Computed values

When N on Si's site in diamond cubic Si (Fd-3m) (in its lowest form at each charge) is calculated with r2SCAN meta-GGA, the minimum principal component of the elastic dipole tensor for q = 0 (positive = expansive) is -16.8 eV, the intermediate eigenvalue of the elastic dipole tensor in charge state 0 (positive for lattice expansion) is -16.8 eV and the P1 in the 0 charge state (elastic dipole principal values ordered P1 ≥ P2 ≥ P3, positive for dilatation of the crystal) is -0.3 eV. We ran rev-vdW-DF2 on r²SCAN+rVV10 geometries on one Li atom on free-standing pristine monolayer 1H-MoS2 (remark: the same calculation in r2SCAN+rVV10 missed its lab check) and found that its depth of the deepest binding site below the free-atom energy (positive if bound) is 1.72 eV and its energy at the penetration transition state, referenced to the free atom is 2.67 eV. We ran PW6B95-D3(BJ)//ωB97X-D3(BJ) on the gas-phase oxidative addition of Si2H6 to Rh(CH2CHCH2)(CO) to form Rh(CH2CHCH2)(SiH3)2(CO) (remark: the same calculation in ωB97M-V missed its lab check on activation energies) and found that its enthalpy barrier at 298 K with respect to the free reactants on the singlet potential energy surface is -123.3 kJ/mol. We ran r2SCAN meta-GGA on As substituting for Si at the coincidence interface of tetragonal WSi2(110) with Ti-terminated TiN(111) (most stable site, solute coverage 1 atom per 0.71 nm², 4:9 coincidence cell, 0.2° rotation, TiN strained 1.2% and 0.4%) (remark: an idealized interface, with no sites tried inside the TiN) and found that its shortest As-Ti distance from the solute is 2.44 Å, its shortest As-W distance from the solute is 2.53 Å, its shortest As-Si distance from the solute is 2.59 Å, its As solute charge from Bader analysis is -0.77 e and its volume of the Voronoi polyhedron around the As solute is 13.8 Å3. When Cl occupying one O site in a stack of orthorhombic-phase Hf0.5Zr0.5O2 between (111)-oriented TiN electrodes (1.6 Å from the outermost electrode layer at interface 1, site with 3 Ti + 1 Zr nearest neighbours, areal density 6.3×10¹³ cm⁻²) is calculated with HSE06 hybrid DFT (remark: one site in one model; the defect moves or rebonds away from this site; run without spin; not checked against measurements), the formation energy with EF at the electrode Fermi level, relative to Cl2 and O2 molecules is 3.50 eV. When the Mg–I pair (neutral atoms, isolated) (head-on impact, CM-frame energies, lowest electronic state obtained) is calculated with scalar-relativistic ωB97M-V (remark: not checked against measurements), the distance of closest approach at 1000 eV is 0.535 Å and the distance of closest approach at 3000 eV is 0.3589 Å. We ran CCSD(T)//ωB97X-D3(BJ) on the gas-phase dissociative ionization e⁻ + SbOCl → SbCl + O⁺ + 2 e⁻ (remark: not checked against measurements) and found that its thermodynamic threshold energy at 0 K is 18.05 eV. When an As atom occupying an O lattice site in corundum (Al2O3) (As shifted off its lattice site (interstitial-like, adjacent vacancy), net defect charge +5, no phonon scattering by carriers, direction-averaged) is calculated with HSE06 (partly with r²SCAN force constants) + T-matrix and Boltzmann transport (remark: the same calculation in r2SCAN missed its lab check on dopants that give free carriers; the defect's scattering is probably a little low; rough, as an atom is too loosely held to be harmonic), the phonon thermal conductivity at 300 K and a defect density of 1 × 10¹⁷ cm⁻³ is 37.3 W m-1 K-1, the phonon thermal conductivity at 300 K and a defect density of 1 × 10¹⁸ cm⁻³ is 36.7 W m-1 K-1, the phonon thermal conductivity at 300 K and a defect density of 1 × 10¹⁹ cm⁻³ is 32.9 W m-1 K-1 and the lattice thermal conductivity κL (300 K, 1e20 defects/cm³) is 19.3 W m-1 K-1. When the reaction Y-O + H2O → Y-OH + H-O of one molecule with one Y-O bond in Y2O3 in non-crystalline form (for one 2.32 Å Y–O bond chosen for its low-energy transition state, attacked Y coordinated by 6 O, leaving O by 3 Y, Y–O–Y angles 96° and 131° to that bond) is calculated with r²SCAN+rVV10 (remark: a learned potential made the glass; other bonds change too; the molecule falls apart with no barrier), the reaction-energy zero-point correction ΔZPE (free gas and pristine glass as reference) is 0.10 eV. We ran PBE0-D3(BJ)/SMD//B3LYP-D4 on the aqueous reaction H2O + [BF2(OH)(OSiH3)]⁻ → [BF2(OH)2]⁻ + SiH3(OH) (undissociated molecules at 1 mol/L in pure water, no explicit solvent) (remark: checked against only a few measurements) and found that its reaction Gibbs energy ΔrG at 25 °C is 4.5 kJ/mol. When orthorhombic Ca2MgPt2 (Immm, #71) is calculated with HSE06 hybrid DFT (remark: not checked against measurements), the Fermi surface area (both spin channels included) is 20.6 Å⁻², the average carrier speed at the Fermi level is 8.78 ×10⁵ m/s and the density of states at the Fermi level is 0.344 states/(eV atom). We ran r2SCAN meta-GGA on a defect pair of a Li atom occupying a Zn lattice site and a F interstitial in monoclinic GaInO4Zn (P2/m, #10) (cation-ordered cell, minimum-energy defect configuration for every charge state) (remark: the pair may not be bound; not checked against measurements) and found that its relaxation volume (charge state -2, electron reservoir at the VBM) is 4.2 Å3, its defect relaxation volume in charge state -2 at EF = E_CBM is -2.1 Å3, its sensitivity of the defect formation energy to biaxial tensile strain in the (001) plane, charge state -2, electron chemical potential at the VBM is -250 meV/% and its formation energy change per unit tensile strain under [100] uniaxial stress, q = -2, EF at the valence band maximum is -54 meV/%. We ran HSE06 hybrid DFT on an oxygen divacancy in orthorhombic N2OSi2 (Cmc2_1, #36) (charge +1, spin 1/2, about Cs symmetry, nucleus: N with 3 Si at 1.69 to 1.78 Å, 1.69 Å from the atom with the most spin, mean of 2 alike) (remark: this charge is never the stable one) and found that its atomic p spin population ρp (PAW sphere) is 0.039 electrons. We ran r²SCAN+rVV10 on P-for-Te substitution in a freestanding 2H-phase WTe2 monolayer (remark: not checked against measurements) and found that its formation energy when neutral (from black P and solid Te) is 0.46 eV. We ran r²SCAN with HSE06 band edges on an Er atom occupying an In lattice site in monoclinic Al7InN8 (Cm, #8) (chemically ordered alloy) and found that its highest stable charge state is 1 e and its lower end of the stable charge-state range is 0.00 e. When the gas-phase dissociative electron attachment e⁻ + MoO2Cl(NEt2) → MoOCl(NEt2) + O⁻ is calculated with r²SCAN-D4//ωB97X-D3(BJ) (remark: not checked against measurements; a ground state's spin is unsure), the thermodynamic threshold energy at 0 K is 5.33 eV. We ran r²SCAN+rVV10 on the reaction aniline → NHPh* + H* (by N-H scission) on amorphous WO3 with 4.1 OH per nm² (a model of tungsten's native oxide) (1.46 nm² cell) (remark: one patch of a glass that a learned potential made) and found that its H-O distance of the bond formed in the reaction, in the product geometry is 0.97 Å and its N-W distance of the bond formed in the reaction, in the product geometry is 1.95 Å. When HfCl4 adsorbed on bare rutile-phase TiO2(110) (coverage 0.87 per nm², reacted: split into HfCl3 (on O and Ti) and Cl (on Ti), 1 Hf-Cl bond opened) is calculated with r²SCAN+rVV10 (remark: not checked against measurements; depends on the slab's thickness; other products may be lower), the reactive chemisorption energy, gas-phase reference (negative = exothermic) is -3.15 eV. We ran HSE06//r²SCAN+rVV10 on the reaction OH(surface) + 1/2 F2(g) → F(surface) + 1/2 O2(g) + 1/2 H2(g) on wurtzite ZnO(0001), hydroxylated at 5.6 bridging OH per nm², with F substituted for 5.5 OH per nm² (surface unit cell of 1.08 nm²) (remark: not checked against measurements; the polar slab has an unscreened field) and found that its coverage-averaged reaction energy, 0 → this coverage is -0.69 eV. When the reaction HfCp(OMe)3 → C8H13HfO3* + H* (by C-H scission; HfCp(OMe)3 = (cyclopentadienyl)trimethoxohafnium) at a full inhibitor layer of (dimethylamino)trimethylsilane (bound by SiMe3(NMe2) → SiC5H14N* + ½ H2; 2.0 per nm²), less one molecule per cell, on clean (110) surface of tungsten (lateral cell area 1.48 nm², under 10 Pa of gas) is calculated with transition-state theory on r²SCAN+rVV10 (remark: not checked against measurements; with estimated vibrations), the Arrhenius activation energy at 250 °C, relative to the adsorbed state is 0.72 eV, the log10 of the prefactor of the reaction from the adsorbed state in s⁻¹ at 250 °C is 13.1, the log10 of the first-order rate constant for reaction of the adsorbed species, in s⁻¹, at 250 °C is 6.1 and the decadic logarithm of the reaction probability per incident molecule at 250 °C is 0.0. We ran HSE06 hybrid DFT on an O vacancy near the interface of amorphous SiO2 on amorphous InGaZnO4 (4.1 Å into the amorphous SiO2 from interface 1, at a site bonded to 2 Si) (remark: one site in one model; not converged with the cell's size; this method missed its lab check) and found that its effective correlation energy U_eff at charge state +1 is -0.64 eV. We ran r²SCAN+rVV10 on wurtzite GaN with In on 33.3% of the cation sites ((0001) film at +2% biaxial strain, one quasi-random Ga32In16N48 cell, single domain) (remark: not checked against measurements) and found that its stress-form piezoelectric constant (e33) is 1.27 C/m2, its stress-form piezoelectric constant (e31) is -0.33 C/m2, its stress-form piezoelectric constant (e15) is -0.26 C/m2 and its e31,f is -0.74 C/m2. When an O atom (in C3H9O3Si; bonded to 2 O) of the adsorbed product of the step O-SiMe3* + O3 → O-SiMe2(OOOMe)* (earlier: SiMe3(NMe2) binds at O-H and loses NMe2 as HNMe2) on α-cristobalite SiO2(101) with 4.9 single silanols per nm² (coverage 0.61 per nm²) is calculated with r²SCAN ΔSCF on r²SCAN+rVV10 geometries (remark: its lab check passed, but had no case like this; the product may have lower forms; less sure, as electrons probably drifted into a level that the hole pulls down), the O 1s core-level binding energy (CLBE, from the surface's pre-adsorption vacuum level, aligned to one measured peak) is 541.00 eV, the O 1s core-level shift with respect to the substrate line is 3.02 eV and the final-state contribution to the O 1s core-level shift relative to the substrate peak is -0.58 eV. We ran r2SCAN meta-GGA on rocksalt-structured Al0.83Sc0.17N with substitutional Gd at a cation fraction of 2.08% (unstressed, disorder represented by a single Al39Sc8GdN48 quasirandom cell) (remark: not checked against measurements) and found that its a-axis lattice constant is 4.161 Å. We ran PBEsol + spin-orbit coupling + Landauer transport on Ti segregated to the Σ11 (113)[1-10] symmetric tilt GB in face-centred cubic Ir (taking the place of iridium atoms, 2.72 solute atoms per square nanometre) (remark: the same calculation in r2SCAN missed its lab check on pure metals' clean boundaries; the solute hardly binds there; the solute's site lies off the boundary plane; may not be converged) and found that its added area-specific resistance vs. the undoped boundary is 0.184 fΩ m², its area-specific resistance is 0.513 fΩ m², its mean reflection coefficient for electrons is 49.8 % and its specific Landauer conductance (per unit area) is 0.9720 ×10¹⁵ S/m². When the reaction Ru(tmm)(CO)3 → Ru(CO)3* + tmm* (Ru(tmm)(CO)3 = tricarbonyl(trimethylenemethane)ruthenium) at a full inhibitor layer of 1-octanethiol (bound by OctSH → C8H17S* + ½ H2; 6.1 per nm²), less one molecule per cell, on clean (111) surface of copper (lateral cell area 1.48 nm², under 10 Pa of gas) is calculated with transition-state theory on rev-vdW-DF2//r²SCAN+rVV10 (remark: not checked against measurements; from a constrained structure, not a true saddle; the inhibitors move aside, over an unknown barrier; with estimated vibrations), the log10 of the first-order rate constant for reaction of the adsorbed species, in s⁻¹, at 250 °C is -22.0. When the Ni(CH2CHCH2)(CH2CHCH) adsorbate on the Ni/Si-terminated NiSi(111) facet is calculated with rev-vdW-DF2, the nearest-neighbour Ni_ads–Si_surf distance is 2.29 Å, the shortest bond from adsorbate Ni to surface Ni is 2.62 Å, the nearest-neighbour C_ads–Si_surf distance is 1.94 Å, the longest Ni–C bond in the adsorbed species is 2.16 Å and the largest C-C bond length inside the adsorbate is 1.50 Å. When the reaction Ga(OCH3)2* + F* + Si(CH3)3(OCH3)(g) → Ga(OCH3)3* + SiF(CH3)3(g) at a top Ga atom (originally bonded to 5 F) on five-coordinate site of GaF3(01-12) (surface unit cell of 2.01 nm²) is calculated with HSE06-D3(BJ)//r²SCAN+rVV10 (remark: not checked against measurements; a state may be metastable), the ligand-uptake reaction energy is 0.14 eV. When the reaction IrH(CO)(g) + e⁻ → Ir(CO)⁺(g) + H(g) + 2e⁻ is calculated with ωB97M-V//ωB97X-D3(BJ) (remark: not checked against measurements; unsure, as CCSD(T) disagrees; includes a large, rough spin-orbit shift), the thermodynamic threshold energy at 0 K is 11.04 eV. We ran r²SCAN ΔSCF on an O atom (neighbours Ga at 1.87 Å (which has 4 O), Ga at 1.89 Å (4 O), Ga at 1.90 Å (5 O); 2.65 Å from the defect) at an O vacancy (charge 0; the missing O was bonded to 3 Ga; nearest metals Ga at 1.5 Å, Ga at 1.6 Å, Ga at 2.5 Å, Ga at 3.3 Å and Ga at 3.3 Å) in am-Ga2O3 (remark: not checked against measurements; a learned potential made the glass) and found that its O 1s core-level shift (CLS) from the mean O binding energy in the pristine film is 0.54 eV. When an O atom (of a hydroxyl; neighbours Zn at 1.96 Å (which has 4 O), Zn at 2.06 Å (4 O), In at 2.27 Å (6 O); H at 1.007 Å; 1.01 Å from the defect) at interstitial H (charge -1; as a hydroxyl; nearest metals In at 2.3 Å, Zn at 2.4 Å, Zn at 2.6 Å, In at 2.7 Å and Zn at 2.7 Å) in a-InZnO (In:Zn = 1:3) is calculated with r2SCAN meta-GGA (remark: not checked against measurements; a learned potential made the glass; it may ionize in a larger cell; metals trap two of the electrons, and in HSE06 such forms are almost never as stable as charge +1; without the cell's charged background, about 0.2 eV higher per unit of positive charge; with the core hole its sign may differ), the O 1s binding energy shift in the initial-state approximation, relative to the O mean in the pristine film is 1.14 eV and the defect-induced initial-state shift in the O 1s binding energy of the same atom is 1.68 eV. We ran PBE0-D3(BJ)//ωB97X-D3(BJ) on the gas-phase dissociative electron attachment e⁻ + ZrCl3(OSiMe3) → ZrCl3 + OSiMe3⁻ (remark: not checked against measurements) and found that its thermodynamic threshold energy at 0 K is 2.92 eV.